The reaction O-H* + Hf(NMe2)4 → O-Hf(NMe2)3* + HNMe2 (Hf(NMe2)4 = tetrakis(dimethylamido)hafnium) at a full inhibitor layer of 3-hexyne (bound by hexyne + H* → C6H11*; 2.5 per nm²) on amorphous HfO2 with 6.7 OH per nm² (1.19 nm² cell) was studied in r2SCAN+rVV10 (remark: a surface atom is drawn up, over an unknown barrier; an unconfirmed saddle; one patch of a glass that a learned potential made), where its interatomic distance between the reacting hydrogen and nitrogen atoms at the transition state equals 1.52 Å, its interatomic distance between the reacting hafnium and oxygen atoms at the transition state equals 2.35 Å, its interatomic distance between the reacting oxygen and hydrogen atoms at the transition state equals 1.07 Å and its interatomic distance between the reacting hafnium and nitrogen atoms at the transition state equals 2.18 Å.